Calculated properties

- Sr12IrTa7O32 (space group P1, no. 1): HSE06 volume 15 Å³/atom